At the PET-MAD-S 1.6 (machine-learned potential) level, In3NSb2 (P3m1) shows a formation energy from the elements of 0.15 eV/atom. At the r2SCAN level, TiW2C2 (Immm) shows a formation energy from the elements of -0.37 eV/atom. According to LAK, SrBeSbH (P3m1) has a formation energy from the elements of -0.64 eV/atom. At the PBEsol level, BaRuTe (P-6m2) shows a formation energy from the elements of -0.38 eV/atom. At the r2SCAN level, Au2ZnSnSe3S (Cm) shows a formation energy from the elements of -0.30 eV/atom. According to r2SCAN+SOC, Ag10InSn (C2/m) has a formation energy from the elements of 0.00 eV/atom. At the MACE-MPA-0 (machine-learned potential) level, WRuNi2 (I4/mmm) shows a formation energy from the elements of -0.02 eV/atom. According to r2SCAN, CuAu-ordered GaAlN2 (P-4m2) has a formation energy from the elements of -1.17 eV/atom. At the PET-OMat-S (machine-learned potential) level, ZrAuAg2 (I4/mmm) shows a formation energy from the elements of -0.18 eV/atom. At the PET-MAD-S 1.6 (machine-learned potential) level, CsGaSe2 (C2/c) shows a formation energy from the elements of -1.17 eV/atom. According to PET-MAD-S 1.6 (machine-learned potential), In6PSb4As (C2) has a formation energy from the elements of -0.26 eV/atom. According to HSE06, TiRuGe (P-6m2) (remark: doubtful: it includes the strain energy of another functional's geometry) has a formation energy from the elements of -0.61 eV/atom.